First-principles data

ωB97M-V/C-PCM//B3LYP-D4 with no outer waters gives [MoF(OH)3(H2O)2](aq) + HF(aq) = [MoF2(OH)2(H2O)2](aq) + H2O (remark: not checked against measurements, and ωB97M-V/SMD's mean absolute error on binding constants is 8.1 log units) a log10 of the equilibrium constant at 25 °C of 7.4.